According to r²SCAN, CuGeSr (P6₃/mmc) ((112̄0) in-plane biaxial strain of -0.8%) has a strain normal to the (11-20) plane of 0.635 %.
According to r²SCAN, PtSb₂Zr₆ (P6̄2m) ((112̄0) in-plane biaxial strain of +1.2%) has a strain normal to the (11-20) plane of -0.973 %.
According to r²SCAN, rhombohedral BaTiO3 (R3m) (+0.8% biaxial strain in the (11-20) plane) has a strain normal to the (11-20) plane of -0.301 %.
According to r²SCAN, InRbS₄Y₂ (P6̄m2) ((112̄0) in-plane biaxial strain of +1%) has a strain normal to the (11-20) plane of -0.610 %.